Calculations on C<sub>10</sub>H<sub>10</sub>N<sub>2</sub> (space group P2<sub>1</sub>) with r2SCAN+rVV10 shifted to the HSE06 gap yield a refractive index in the long-wavelength limit of 1.83, an electronic part of the relative permittivity (ε<sub>el</sub>) of 3.36, a refractive index at 589 nm of 1.92, a Δn (long-wavelength limit) of 0.521, a birefringence Δn at 589 nm of 0.655 and an Abbe number (ν<sub>d</sub>) of 12. Calculations on C<sub>8</sub>H<sub>20</sub>Cl<sub>2</sub>N<sub>2</sub>O<sub>3</sub>Pt (space group P-1) with r2SCAN+rVV10 shifted to the HSE06 gap yield a refractive index in the long-wavelength limit of 1.74, an electronic part of the relative permittivity (ε<sub>el</sub>) of 3.02, a refractive index at 589 nm of 1.77, a Δn (long-wavelength limit) of 0.050, a birefringence Δn at 589 nm of 0.062 and an Abbe number (ν<sub>d</sub>) of 31. Calculations on Cs<sub>2</sub>Rb<sub>2</sub>P<sub>2</sub>O<sub>7</sub> (space group C2/m) with r2SCAN shifted to the HSE06 gap yield a refractive index in the long-wavelength limit of 1.60, an electronic part of the relative permittivity (ε<sub>el</sub>) of 2.55, a refractive index at 589 nm of 1.61, a Δn (long-wavelength limit) of 0.007, a birefringence Δn at 589 nm of 0.008 and an Abbe number (ν<sub>d</sub>) of 70. Calculations on ZnNiF4 (space group P-1) with r2SCAN+U shifted to the HSE06 gap yield a refractive index in the long-wavelength limit of 1.55, an electronic part of the relative permittivity (ε<sub>el</sub>) of 2.40, a refractive index at 589 nm of 1.56, a Δn (long-wavelength limit) of 0.039, a birefringence Δn at 589 nm of 0.040 and an Abbe number (ν<sub>d</sub>) of 67. Calculations on Sr<sub>2</sub>PaO<sub>4</sub> (space group Pbam) with r2SCAN shifted to the HSE06 gap yield a refractive index in the long-wavelength limit of 2.18, an electronic part of the relative permittivity (ε<sub>el</sub>) of 4.73, a Δn (long-wavelength limit) of 0.365, a birefringence Δn at 589 nm of 1.485, an energy at which direct absorption first reaches 1 per micrometre of 1.16 eV and a theoretical absorption edge offset above E<sub>g</sub> of 0.00 eV. Calculations on CsKEu<sub>2</sub>I<sub>6</sub> (space group Amm2) with r2SCAN+rVV10 shifted to the HSE06 gap yield a refractive index in the long-wavelength limit of 1.77, an electronic part of the relative permittivity (ε<sub>el</sub>) of 3.14, a refractive index at 589 nm of 1.82, a Δn (long-wavelength limit) of 0.011, a birefringence Δn at 589 nm of 0.014 and an Abbe number (ν<sub>d</sub>) of 23. Calculations on LaPd<sub>2</sub>F<sub>11</sub> (space group I4/mcm) with r2SCAN shifted to the HSE06 gap yield a refractive index in the long-wavelength limit of 1.75, an electronic part of the relative permittivity (ε<sub>el</sub>) of 3.07, a refractive index at 589 nm of 1.80, a Δn (long-wavelength limit) of 0.060, a birefringence Δn at 589 nm of 0.076 and an Abbe number (ν<sub>d</sub>) of 20. With r2SCAN shifted to the HSE06 gap, we obtain for CaZn<sub>2</sub>N<sub>2</sub> (space group P-3m1) a refractive index in the long-wavelength limit of 2.49, an electronic part of the relative permittivity (ε<sub>el</sub>) of 6.22, a refractive index at 589 nm of 2.77, a Δn (long-wavelength limit) of 0.070, a birefringence Δn at 589 nm of 0.162 and an energy at which direct absorption first reaches 1 per micrometre of 1.93 eV.